Simulation summary

Within DFT (r2SCAN), cleavage on the (10-10) plane of silica (space group P3121, trigonal) (α-quartz, cut through a 0.61 Å interplanar gap, terminations Si and O) (remark: not checked against measurements) is found to have a critical cleavage stress σc for rigid separation of 58.0 GPa and a critical opening δc at peak cohesive stress of 0.72 Å.